Computed values

[CHGNet 0.3.0 (machine-learned potential)] ordered Sc0.75Al0.25N [Pm], +3% [100] uniaxial strain (remark: doubtful): strain-induced change in total energy = 5.885 meV/atom, uniaxial stress (+ tensile, − compressive) = 3.888 GPa
[MACE-MPA-0 (machine-learned potential)] PtSn4-type IrSn4, (001) in-plane biaxial strain of -1.5%: strain-induced change in total energy = 4.152 meV/atom, avg. in-plane stress (+ = tension) = -1.935 GPa
[r2SCAN+SOC] CdHgSTe [P3m1], +1% [0001] uniaxial strain: strain-induced change in total energy = 0.573 meV/atom, uniaxial stress (+ tensile, − compressive) = 0.620 GPa
[LDA] MgCd2STe2 [Imm2], +3% equibiaxial strain in (100), other strain components zero: strain-induced change in total energy = 17.58 meV/atom, avg. in-plane stress (+ = tension) = 3.063 GPa
[MACE-MPA-0 (machine-learned potential)] Li2PbNAs [P4/mmm], +1% equibiaxial strain in (001), other strain components zero: strain-induced change in total energy = 1.648 meV/atom, avg. in-plane stress (+ = tension) = 1.568 GPa
[PBE] NaSr3BiO6 [R-3c], +2.4% axial strain along [1-100] at fixed cross-section: strain-induced change in total energy = 2.967 meV/atom, uniaxial stress (+ tensile, − compressive) = 2.725 GPa
[MACE-MPA-0+D3(BJ) (machine-learned potential)] wurtzite MgTe [P63mc], -3% biaxial strain in the (0001) plane: strain-induced change in total energy = 14.47 meV/atom, avg. in-plane stress (+ = tension) = -2.425 GPa
[CHGNet 0.3.0 (machine-learned potential)] ordered In0.75Al0.25As [Cm], [001]–[010] shear strain: +2.25%: strain-induced change in total energy = 0.108 meV/atom, shearing stress = 0.045 GPa
[LDA] HfO2 [P42/nmc], (001) in-plane biaxial strain of +2.25%: strain-induced change in total energy = 20.30 meV/atom, avg. in-plane stress (+ = tension) = 13.67 GPa
[PBEsol] HfSnS4, freestanding sheet, +3% uniaxial strain along the shortest lattice vector: strain-induced change in total energy = 7.325 meV/atom, 2D uniaxial stress σ (positive in tension) = 2.075 N/m
[PBE+D3(BJ)] sylvanite (AuAgTe4), -4.5% equibiaxial strain in (100), other strain components zero (remark: doubtful): strain-induced change in total energy = 21.69 meV/atom
[Tersoff (force field)] Ge3Si [P3m1], +5.4% shear strain between [1-100] and [0001]: strain-induced change in total energy = 10.32 meV/atom, shearing stress = 2.752 GPa
[revTPSS] SnS2 [Fd-3m], +1% [110] uniaxial strain: strain-induced change in total energy = 0.483 meV/atom, uniaxial stress (+ tensile, − compressive) = 0.668 GPa
[PBE+D3] AlBNP [P-6m2], (0001) in-plane biaxial strain of +1.5%: strain-induced change in total energy = 11.24 meV/atom, avg. in-plane stress (+ = tension) = 7.895 GPa
[PBE+D3] AuCl, sheet, +1% biaxial strain in its plane: strain-induced change in total energy = 0.132 meV/atom, average in-plane stress (tensile positive) = 0.165 N/m
[TPSS] ordered SnS0.5Se0.5 [R-3m], (10-10) in-plane biaxial strain of -1%: strain-induced change in total energy = 1.375 meV/atom, avg. in-plane stress (+ = tension) = -0.840 GPa